Simulation summary

With r2SCAN meta-GGA, we obtain for CaPdZn (space group Pnma) a Pd Bader charge of -1.24 e.